DFT results

| formula | symmetry | functional | remark | result |
|---|---|---|---|---|
| trigonal VMoTiO$_{6}$ | P$\bar{3}$1c | r2SCAN | - | density of states within about 0.4 eV of the Fermi level 0.348 states/eV per atom; spin polarisation near the Fermi level 97.63 %; largest spin moment on one atom 1.553 μB |
| trigonal AlBNAs | P3m1 | revTPSS | doubtful: it includes the strain energy of another functional's geometry | formation energy -0.3 eV/atom |